First-principles data

Within DFT (PBEsol), the baddeleyite titanium(IV) oxide(010) surface (film thickness 7.3 Å) is found to have an average nearest-neighbor distance of 1.835 Å, a slab thickness d between the centres of the outermost atoms of 6.957 Å and a minimum interatomic distance of 1.804 Å.
Within DFT (PBEsol), HfGeSi4N8 [Pm] is found to have a cell volume per atom of 11.7 Å3/atom.